DFT results

lanthanum and vanadium co-doped ZrO2, monoclinic P21/c polymorph, 3.12% and 3.12% of cation sites respectively, zero stress, one Zr30LaVO64 special quasirandom structure (SQS) by DFT-r2SCAN (remark: not checked against measurements) -> E − E_Pca2_1 -34.1 meV per formula unit
antipolar orthorhombic (Pbca) ZrO2 with Ca on 6.25% of the cation sites and Nb on 12.5% of the cation sites, stress-free, one quasi-random Zr26Nb4Ca2O64 cell by DFT (LDA) (remark: not checked against measurements) -> E − E_Pca2_1 -10.3 meV per formula unit
europium-doped HfO2, antipolar orthorhombic phase (Pbca), 18.8% of cation sites doped, 4.69% of oxygen sites vacant as compensation, zero stress, one Hf26Eu6O61 special quasirandom structure (SQS) by DFT (LDA) (remark: not checked against measurements; the polar phase is strongly distorted; a more distorted form of the stress-free polar phase is lower; a more distorted form of the stress-free antipolar phase is lower) -> E − E_Pca2_1 -28.6 meV per formula unit
Tb-doped monoclinic HfO2 (P21/c) with Tb on 18.8% of cation sites and charge-compensating vacancies on 4.69% of O sites, zero stress, one Hf26Tb6O61 special quasirandom structure (SQS) by r2SCAN+rVV10 (remark: not checked against measurements; the polar phase is strongly distorted) -> E − E_Pca2_1 31.7 meV per formula unit